Simulation summary

Compound & Space group & Case & Method & Remark & Result \\
\hline
La2NBi & P4/nmm & (100) surface, 4.8 Å thick film & r2SCAN & - & mean nearest-neighbor separation 2.481 angstrom; film thickness t from the outermost nuclear positions 2.652 angstrom; minimum atomic pair distance r_min 2.224 angstrom \\
Ba5SSe4 & Immm & (100) surface, 9.2 Å film & HSE06 & - & mean nearest-neighbor separation 3.111 angstrom; film thickness t from the outermost nuclear positions 6.862 angstrom; minimum atomic pair distance r_min 3.013 angstrom \\
NbTi2Si6 & C222 & (001) surface, 19.7 Å thick film & r2SCAN & - & mean nearest-neighbor separation 2.562 angstrom; film thickness t from the outermost nuclear positions 17.57 angstrom; minimum atomic pair distance r_min 2.518 angstrom \\
Ni8Pt & I4/mmm & (101) surface, 12.8 Å thick film & r2SCAN & - & mean nearest-neighbor separation 2.406 angstrom; film thickness t from the outermost nuclear positions 11.43 angstrom; minimum atomic pair distance r_min 2.342 angstrom \\
CoNi2Sn4 & C2/m & (110) surface, 3.8 Å film & r2SCAN & - & mean nearest-neighbor separation 2.511 angstrom; film thickness t from the outermost nuclear positions 3.017 angstrom; minimum atomic pair distance r_min 2.394 angstrom \\
ordered CuTe0.5Se1.5 & Cc & (010) surface, 5.7 Å thick film & r2SCAN & - & mean nearest-neighbor separation 2.419 angstrom; film thickness t from the outermost nuclear positions 4.133 angstrom; minimum atomic pair distance r_min 2.358 angstrom \\
Pd2Ca2Sr & P4/mbm & (100) surface, 15.8 Å thick film & r2SCAN & - & mean nearest-neighbor separation 2.880 angstrom; film thickness t from the outermost nuclear positions 14.40 angstrom; minimum atomic pair distance r_min 2.687 angstrom \\
Pt2TiMgSr & I-4m2 & (100) surface, 6.4 Å thick film & r2SCAN & - & mean nearest-neighbor separation 2.674 angstrom; film thickness t from the outermost nuclear positions 4.417 angstrom; minimum atomic pair distance r_min 2.472 angstrom \\
BaLaS2F & P4/nmm & (100) surface, 4.2 Å film & r2SCAN & - & mean nearest-neighbor separation 2.616 angstrom; film thickness t from the outermost nuclear positions 3.688 angstrom; minimum atomic pair distance r_min 2.562 angstrom \\
ZnIrLa & P-6m2 & (11-20) surface, 8.6 Å thick film & r2SCAN & - & mean nearest-neighbor separation 2.632 angstrom; film thickness t from the outermost nuclear positions 7.107 angstrom; minimum atomic pair distance r_min 2.467 angstrom \\
VMoS3Se & Pm & freestanding sheet, 2-layer slab & r²SCAN+D3(BJ) & - & mean nearest-neighbor separation 2.376 angstrom; z_max − z_min of the atomic positions 9.292 angstrom; mean interlayer spacing ⟨d⟩ 6.034 angstrom \\
Bi2Pd4Ca & P42/mnm & (100) surface, 12.0 Å thick film & r2SCAN & - & mean nearest-neighbor separation 2.757 angstrom; film thickness t from the outermost nuclear positions 12.35 angstrom; minimum atomic pair distance r_min 2.673 angstrom \\
Fe7V6 & R-3m & (10-11) surface, 3.9 Å thick film & r2SCAN & doubtful & mean nearest-neighbor separation 2.402 angstrom; film thickness t from the outermost nuclear positions 3.278 angstrom; minimum atomic pair distance r_min 2.315 angstrom \\
TaTi8 & I4/mmm & (110) surface, 18.4 Å thick film & r2SCAN & - & mean nearest-neighbor separation 2.849 angstrom; film thickness t from the outermost nuclear positions 16.25 angstrom; minimum atomic pair distance r_min 2.776 angstrom \\
TlCsTeSe2 & C2/m & (001) surface, 9.0 Å thick film & r2SCAN & - & mean nearest-neighbor separation 2.916 angstrom; film thickness t from the outermost nuclear positions 8.646 angstrom; minimum atomic pair distance r_min 2.581 angstrom \\
Fe5Ir & P4/mmm & (101) surface, 10.7 Å film & r2SCAN & - & mean nearest-neighbor separation 2.478 angstrom; film thickness t from the outermost nuclear positions 9.944 angstrom; minimum atomic pair distance r_min 2.391 angstrom \\
PbYbLi & - & thin film exposing the (11-20) face, approx. thickness 10 Å, Ag instead of the outermost Li & PBEsol & - & mean nearest-neighbor separation 2.911 angstrom; z_max − z_min of the atomic positions 7.551 angstrom; nearest-neighbour separation between a substitutional atom and the host film 2.836 angstrom \\
CsIF & I4/mmm & (001) surface, 10.5 Å thick film & r2SCAN & - & mean nearest-neighbor separation 2.692 angstrom; film thickness t from the outermost nuclear positions 7.763 angstrom; minimum atomic pair distance r_min 2.567 angstrom \\
MnScGe & P4/nmm & (100) surface, 9.5 Å thick film & PBEsol & - & mean nearest-neighbor separation 2.542 angstrom; film thickness t from the outermost nuclear positions 7.611 angstrom; minimum atomic pair distance r_min 2.425 angstrom \\
InClBr2 & P1 & sheet, 1 layer & HSE06+D3 & - & mean nearest-neighbor separation 2.613 angstrom; z_max − z_min of the atomic positions 3.166 angstrom; unit-cell parameter a 6.639 angstrom; b 11.67 angstrom \\
PtSr2I & - & thin film exposing the (010) face, approximately 9 Å thick, indexed in the ordered unit cell, with Cl on the outermost I sites & PBEsol & - & mean nearest-neighbor separation 2.951 angstrom; z_max − z_min of the atomic positions 6.770 angstrom; nearest-neighbour separation between a substitutional atom and the host film 2.927 angstrom \\
Rh6VMg5 & Cmmm & (010) surface, 12.9 Å thick film & r2SCAN & - & mean nearest-neighbor separation 2.571 angstrom; film thickness t from the outermost nuclear positions 11.24 angstrom; minimum atomic pair distance r_min 2.427 angstrom \\
MgY3Pd2CuAl2 & Amm2 & (110) surface, 7.5 Å film & r2SCAN & - & mean nearest-neighbor separation 2.682 angstrom; film thickness t from the outermost nuclear positions 6.876 angstrom; minimum atomic pair distance r_min 2.500 angstrom \\
PtTa & P4/nmm & (110) surface, 9.4 Å thick film & r2SCAN & - & mean nearest-neighbor separation 2.617 angstrom; film thickness t from the outermost nuclear positions 7.115 angstrom; minimum atomic pair distance r_min 2.597 angstrom \\